| Crystal | Case | Method | Minimum optical phonon frequency ω_min at the Γ point (imaginary modes negative) [cm⁻¹] |
|---|---|---|---|
| D022 vanadium trialuminide | ε_biax = +1% in the (110) plane | PBEsol | 213.5 |